Computed values

| crystal | system | functional | remark | result |
|---|---|---|---|---|
| hydroxylated α-Al2O3(0001), with 15.3 bridging OH per nm² | reaction O-H* + Si(NMe2)4 → O-Si(NMe2)3* + HNMe2 (first ligand exchange), 1.37 nm² cell | HSE06-D3(BJ)//r2SCAN+rVV10 | r2SCAN+rVV10 missed its lab check on barriers | reaction barrier with respect to the adsorbed initial state 2.71 eV; E(TS) − E(separated reactants) 1.76 eV; ΔE‡_rev (adsorbed products → TS) 2.88 eV; overall activation energy (maximum energy increase from any state to any later state, including desorption) 2.71 eV |
| Si(100)-(2×1), with one H on each dimer atom | etch step (*Si)2(*SiH)Si• + SF6(g) → (*Si)2(*SiH)SiF + SF5(g) (the dangling bond taking F from SF6), 1.18 nm² cell | r2SCAN+rVV10 | this method missed its lab check on barriers; semilocal DFT tends to lower or remove radicals' barriers | activation energy E_a with respect to the adsorbed reactant state 0.40 eV; ΔE‡ measured from the separated reactants 0.16 eV; ΔE‡_rev (adsorbed products → TS) 1.97 eV; overall activation energy (maximum energy rise from any state to any later state, desorption included) 0.40 eV |